First-principles data

When a Ga atom (neighbours O at 1.83, 1.86, 1.87 and 1.88 Å; nearest metal Zn at 2.89 Å) in a-InGaZnO₄ (cooling rate 270 K/ps) (defect-free, quenched sample 4) is calculated with HSE06 ΔSCF on r2SCAN geometries (remark: not checked against measurements; a learned potential made the glass), the E_B(Ga 2p) − ⟨E_B(Ga 2p, defect-free film)⟩ is 0.16 eV.
When a nitrogen atom occupying an oxygen lattice site complexed with a nitrogen atom occupying an oxygen lattice site in monoclinic HfO₂ (charge -1, spin 1/2, on the O site with 4 Hf at a mean 2.20 Å and the O site with 4 Hf at a mean 2.20 Å, about Ci symmetry, nucleus: Hf with 6 O at 2.06 to 2.27 Å and 1 N at 2.23 Å, 2.23 Å from the atom with the most spin, mean of 2 alike) is calculated with HSE06 (remark: this charge is never the stable one), the Voronoi spin population of the atom is 0.011 electrons, the p-orbital spin population in the atom's PAW sphere is 0.002 electrons and the atomic d spin population ρ_d (PAW sphere) is 0.007 electrons.